DFT results

1. Ta3Nb2B6 (Cmmm): r2SCAN meta-GGA heat of formation -0.84 eV/atom